Computed values

Tm-substituted m-phase ZrO2 (P21/c) with a Tm cation fraction of 18.8% and a compensating O-vacancy fraction of 4.69%, unstressed, disorder represented by a single Zr26Tm6O61 quasirandom cell by r2SCAN+rVV10 (remark: the monoclinic phase is strongly distorted) → effective coordination number of thulium 6.4, average bond length of Tm 2.247 angstrom, effective coordination number of zirconium 6.4, average bond length of Zr 2.133 angstrom, effective coordination number of oxygen 3.4, average bond length of O 2.152 angstrom